Simulation summary

PBEsol predicts that Sc$_2$MnGe$_2$ (100) [P4/mbm, #127] (9.8 Å film) (remark: not the ground state) has a workfunction of 3.5 eV.
r2SCAN+rVV10+SOC predicts that V$_3$Rh$_2$Pt (110) [P4/mmm, #123] (3.8 Å film) has a γ$_{surf}$ of 3.0 J/m².